According to r2SCAN+rVV10, one HF molecule in carbon-doped oxide (SiCOH) with two CH3 for every three Si (amorphous Si<sub>27</sub>C<sub>18</sub>O<sub>45</sub>H<sub>54</sub> model) (static structure, most stable location in one simulation box, center-to-nearest-atom distance in undisturbed glass: 2.59 Å, shortest contact: H···O 1.72 Å) (remark: the glass is a bond-switching model) has a highest harmonic eigenfrequency of the guest with the glass immobilised of 3580 1/cm, a harmonic vibrational frequency of the guest's 2nd highest mode with the glass atoms frozen of 710 1/cm, a 3rd largest harmonic wavenumber of the guest species with the host immobilized of 650 1/cm, a 4th highest guest harmonic frequency in the frozen-host approximation of 170 1/cm, a 5th highest guest harmonic frequency in the frozen-host approximation of 80 1/cm and a 6th highest guest harmonic frequency in the frozen-host approximation of 50 1/cm. According to transition-state theory on rev-vdW-DF2//r2SCAN+rVV10, the reaction BH2* → BH* + H* (decomposition of an adsorbed fragment; the group's H moves to a surface Si atom that is three or more bonds from its site, and its B atom bonds to a surface Si atom that is two bonds from its site) at the two atoms of one dimer (Si-BH2 and Si-H) on otherwise clean Si(001)-2×1 with in-plane strain ε∥ = +3.0% (2.51 nm² slab cell) (remark: r2SCAN+rVV10 missed its lab check on barriers; a bare dimer is flat rather than buckled in some state; a spin crossing wasn't calculated; on this stretched face a flat dimer may be lower; the surface rearranged as it relaxed) has a common logarithm of the reaction rate constant over the barrier (s⁻¹) at T = 400 °C of -1.5, a common logarithm of the reaction rate constant over the barrier (s⁻¹) at T = 600 °C of 1.9, a common logarithm of the reaction rate constant over the barrier (s⁻¹) at T = 800 °C of 4.1 and a common logarithm of the reaction rate constant over the barrier (s⁻¹) at T = 1000 °C of 5.5. At the transition-state theory on rev-vdW-DF2//r2SCAN+rVV10 level, trimethoxy(propyl)silane adsorbed on methylated amorphous SiO<sub>2</sub> with 2.8 Si-CH<sub>3</sub>/nm² and 1.4 OH/nm² (model of SiOCH) (lateral cell area: 1.45 nm²) (remark: not checked against measurements; one patch of a glass that a learned potential made; the slab may have a lower form) shows a k<sub>B</sub> T² d ln k<sub>des</sub>/dT for molecular desorption at 250 °C of 0.83 eV, a log10 of the rate coefficient for molecular desorption in s⁻¹ at 150 °C of 9.8, a log10 of the rate coefficient for molecular desorption in s⁻¹ at 250 °C of 11.7 and a log10 of the rate coefficient for molecular desorption in s⁻¹ at 350 °C of 12.9. According to PBEsol + non-self-consistent spin-orbit coupling on rescaled r2SCAN geometries, an unsupported nanowire of diameter 0.47 nm with its axis along [001], made of orthorhombic RhSi (No. 62) (8 atoms per unit cell, composition Rh<sub>4</sub>Si<sub>4</sub>, T = 300 K, transport along the wire axis) (remark: not checked against measurements; partly reconstructed from the ideal cut) has a Sharvin conductance at a Fermi-level offset of -0.2 eV of 1.82 G₀, a Sharvin conductance at a Fermi-level offset of -0.1 eV of 0.633 G₀, a Sharvin conductance at a Fermi-level offset of +0.1 eV of 0.612 G₀ and a Sharvin conductance at a Fermi-level offset of +0.2 eV of 1.74 G₀. At the r2SCAN meta-GGA level, an In atom (bonded to 6 O; 3.52 Å from the defect) at interstitial H (charge -1; as a hydroxyl; nearest metals Zn at 2.4 Å, Ga at 2.5 Å, Zn at 3.0 Å, In at 3.2 Å and Ga at 3.3 Å) in amorphous In-Ga-Zn-O (In:Ga:Zn = 4:2:3) (remark: not checked against measurements; a learned potential made the glass; it may ionize in a larger cell; metals trap two of the electrons, and in HSE06 such forms are almost never as stable as charge +1; includes a lasting rearrangement of the glass; without the cell's charged background, about 0.2 eV higher per unit of positive charge; with the core hole its sign may differ) shows an In 1s binding energy shift without final-state effects, relative to the In average in the defect-free film of -0.39 eV and an initial-state In 1s core-level binding energy shift relative to the same atom in the defect-free structure of -0.65 eV. At the LC-ωPBE-D3(BJ)/SMD//B3LYP-D4 level, H<sub>3</sub>PO<sub>4</sub>-assisted hydrolysis of the Si–O bond in the silicon oxynitride cluster model Si(OSiH<sub>3</sub>)<sub>2</sub>(NH<sub>2</sub>)-OSiH<sub>3</sub> in aqueous solution (3 extra explicit H2O, [etchant] = 1 M, associative pathway) (remark: this method missed its lab check) shows a complexation free energy at 25 °C (reactant complex minus separated reactants) of 16.7 kJ mol⁻¹, a first transition-state free energy referenced to the reactants at infinite separation (silicon–oxygen bond formation, 25 °C) of 27.8 kJ mol⁻¹, a relative Gibbs energy of intermediate 1 (adduct, 25 °C, separated reactants = 0) of 6.9 kJ mol⁻¹, a Gibbs free energy of the second transition state (H transfer) relative to the separated reactants at 25 °C of 19.5 kJ mol⁻¹, a ΔG(IM2) relative to isolated reactants (adduct, T = 25 °C) of -4.9 kJ mol⁻¹ and a free energy of the third transition state (Si-O bond breaking with hydrogen transfer) with respect to the isolated reactants at 25 °C of 23.8 kJ mol⁻¹. According to rev-vdW-DF2, Zr replacing one Si atom in the outermost atomic layer of the Si-terminated (112) surface of tetragonal MoSi<sub>2</sub> has a height of the zirconium atom over the uppermost atoms of the pristine surface of 0.33 Å, a distance of Zr from the ideal lattice position of 0.39 Å, a Zr–Mo NN distance of 2.64 Å, a Zr–Si NN distance of 2.74 Å, a Bader charge of the zirconium atom of 1.18 e and a largest host-lattice atomic displacement u<sub>max</sub> of 0.17 Å. According to r2SCAN meta-GGA, HfO<sub>2</sub>:(Sc,Nb) in the polar Pca2₁ phase, on 3.12% and 3.12% of cation sites respectively (σ = 0, Hf<sub>30</sub>ScNbO<sub>64</sub> SQS (one configuration), monodomain, direction 1 = longest axis, direction 3 = +P defined from the fluorite structure) (remark: not checked against measurements) has a C11 of 378 GPa, a C22 of 413 GPa, a C33 of 406 GPa, a C23 of 131 GPa, a C13 of 107 GPa and a C12 of 143 GPa. According to ωB97M-V//ωB97X-D3(BJ), the gas-phase dissociation MoCp2Cl⁺ → MoCp2⁺ + Cl (remark: not checked against measurements; a ground state's spin is unsure) has a dissociation energy at 0 K of 3.07 eV. At the r2SCAN meta-GGA level, an O atom (bonded to 2 In, 1 Ga and 1 Zn at 1.85 to 2.51 Å) in amorphous InGaZnO<sub>4</sub> quenched at 3 K/ps (quenched, defect-free, sample ID 3) (remark: such values missed their lab check; a learned potential made the glass; the sign means little, as η is near 1) shows a ¹⁷O quadrupole coupling constant (C_Q) of 3.73 MHz and an asymmetry η<sub>Q</sub> of the quadrupole coupling tensor of 0.98. According to CCSD(T)//PBE0-D3(BJ), the gas-phase reaction Al(iPr-amd)(C2H5)2 → AlH(iPr-amd)(C2H5) + C2H4 (iPr-amd: N,N'-diisopropylacetamidinate) (remark: the same calculation in ωB97M-V missed its lab check on main-group barriers) has a single-step activation enthalpy at 298 K of 214.9 kJ mol⁻¹. According to rev-vdW-DF2, CCNH(ads) on NiSi(111) with Ni/Si termination has a net atoms-in-molecules (AIM) charge of the adsorbate of -2.79 e, a ΔΦ (after minus before adsorption) at one adsorbate per 1.16 nm² of -0.33 eV and a highest-frequency harmonic mode of the adsorbate of 3359 1/cm. According to B2GP-PLYP-D3(BJ)//ωB97X-D3(BJ), the gas-phase dissociative ionization e⁻ + SnEt4 → SnEt3⁺ + C2H5 + 2 e⁻ (remark: not checked against measurements) has a reaction threshold energy from thermochemistry at 0 K of 8.81 eV. According to HSE06 on r2SCAN+rVV10 geometries, perovskite CaTiO3 with 2 La for Ca and 2 Ga for Ti in 8 formula units (one quasi-random cell, stress-free, space group Pm) (remark: not checked against measurements) has a calculated energy gap of 3.85 eV. According to TASK, O-vacancy defect near the interface of an amorphous Al<sub>2</sub>O<sub>3</sub> film on amorphous InGaZnO<sub>4</sub> (0.6 Å from interface 1 in a-Al<sub>2</sub>O<sub>3</sub>, coordinated by 3 Al) (remark: one site in one model; shallow levels aren't counted; a lower structure may be missing) has a most stable charge state over the full E<sub>F</sub> range of the a-InGaZnO<sub>4</sub> bandgap of 2 e. According to PBE0-D3(BJ)/SMD//B3LYP-D4, the aqueous oxidation of the Si-Si bond of SiH2(OH)-Si(GeH3)3 (a cluster model of SiGe) by peracetic acid (3 more waters included explicitly, 1 mol dm⁻³ etchant, oxidation proceeds stepwise) (remark: this method missed its lab check; the change with temperature is unreliable) has a log10 of the Eyring rate constant per bond (s⁻¹) at 80 °C and 1 M etchant of 0.6.